## lanthanum–lead neutral-atom pair in isolation, lowest-energy state found, classical scattering from the repulsive branch, La incident on Pb at rest, as a function of laboratory energy
scalar-relativistic r2SCAN results
remark: not checked against measurements
Sn at 167 eV: 519 eV Å²
Sn at 501 eV: 989 eV Å²
Sn at 1670 eV: 1900 eV Å²
Sn at 5011 eV: 3190 eV Å²